Simulation summary

| Crystal | Space group | System | Theory | Net spin on the atom (in its Voronoi cell) [electrons] |
|---|---|---|---|---|
| 4H-SiC | P63mc | Cr on Si's site, 4H polytype, charge -1, spin 3/2, on the quasi-cubic site of Si, about Cs symmetry, nucleus: Si with 4 C at 1.85 to 1.91 Å, 3.12 Å from the atom with the most spin, mean of 2 alike | DD-PBE0 on HSE06 geometries | 0.015 |
| diamond cubic elemental silicon | - | Ag_Si center, charge -2, spin 1/2, about C1 symmetry, nucleus: Si with 4 Si at 2.36 to 2.37 Å, 7.64 Å from the atom with the most spin | r2SCAN on HSE06 geometries | 0.029 |